DFT results

## NbP (niobium phosphide) in I41md, no. 109
PBEsol results
lowest optical phonon at the zone centre (negative if imaginary): 188.6 cm⁻¹

## ordered InP0.25As0.75 in R3m, no. 160
MACE-MPA-0 (machine-learned potential) results
lowest optical phonon at the zone centre (negative if imaginary): 36.00 cm⁻¹

## PdBi in P63/mmc, no. 194
r²SCAN results
lowest optical phonon at the zone centre (negative if imaginary): 88.00 cm⁻¹

## Ta5Nb5Ge6 in Cm
PET-OMat-S (machine-learned potential) results
lowest optical phonon at the zone centre (negative if imaginary): 87.31 cm⁻¹

## PtS in P42/mmc, +1% biaxial strain in the (001) plane
GFN1-xTB (tight binding) results
remark: doubtful: it relaxed to a cell whose proportions differ from the given one's by over 8%
lowest optical phonon at the zone centre (negative if imaginary): 76.45 cm⁻¹

## Li2TiWO6 in Pmm2, no. 25
CHGNet 0.3.0 (machine-learned potential) results
lowest optical phonon at the zone centre (negative if imaginary): 59.64 cm⁻¹

## ordered Sc0.5Al0.5YN2 in P-42m, no. 111
PBE results
lowest optical phonon at the zone centre (negative if imaginary): 135.5 cm⁻¹

## TaWCN in Pmn21
PET-MAD-S 1.6 (machine-learned potential) results
lowest optical phonon at the zone centre (negative if imaginary): 140.0 cm⁻¹

## WS2 in P63/mmc
r²SCAN+D3(BJ)-ATM results
lowest optical phonon at the zone centre (negative if imaginary): 23.62 cm⁻¹
mean electronic relative permittivity: 10.59
lab value: WS2 (3R, R3m): electronic permittivity = 6.8 (along c, 77 K, derived from reflectance at 0.83 um, liquid-nitrogen temperature)

## anti-CdCl2-type Cs2O in R-3m, -0.75% biaxial strain in the (0001) plane
PET-MAD-S 1.6 (machine-learned potential) results
remark: doubtful: it relaxed to a cell whose proportions differ from the given one's by over 8%
lowest optical phonon at the zone centre (negative if imaginary): 52.95 cm⁻¹

## LiOH (lithium hydroxide) in R3m, no. 160, -3% uniaxial strain parallel to [0001]
PBEsol results
lowest optical phonon at the zone centre (negative if imaginary): 371.8 cm⁻¹
mean electronic relative permittivity: 2.647

## Al3As2Sb in Imm2, no. 44
LDA results
lowest optical phonon at the zone centre (negative if imaginary): 75.58 cm⁻¹